[SOGGA] MgPd2Ag6 (space group C2/m): density of states within about 0.2 eV of the Fermi energy = 0.280 states/eV per atom
[SCAN+rVV10] Na2Li2ZrO4 (space group C2/m), neutral Li self-interstitial (Li_i), calculated in a cell of 27 atoms: computed widest gap in the density of states around EF = 3.071 eV, computed electronic gap between occupied and empty levels = 0.091 eV
[GGA-PBEsol] PdSeI2 (space group P-1), (010) surface, 12.7 Å film: computed VBM–CBM gap = 0.00 eV
[HISS] ScBi2SbSe6 (space group Cm), nanosheet, 2 layers thick (remark: doubtful): electron affinity χ = 5.16 eV
[vdW-DF2] Lu5Ir2 (110) (space group C2/c), 11.6 Å thick layer: workfunction = 3.50 eV
[v2-sregTM] AlB3P2As2 (11-20) (space group P3m1), 6.7 Å thick layer: computed VBM–CBM gap = 0.96 eV
[HSE] CuBiO2 (space group P-1), Ni substituting for Cu (NiCu) (site 2 of 2), sublattice concentration 1/6: computed widest gap in the density of states around EF = 1.562 eV, computed electronic gap between occupied and empty levels = 1.562 eV, total spin magnetic moment of the cell = 1 μB, largest single-site spin moment (m_max) = 1.005 μB
[r²SCAN] CePtIn (space group P-62m): computed VBM–CBM gap = 0.00 eV; vs lab value: band gap = 0 eV (a metal, no gap)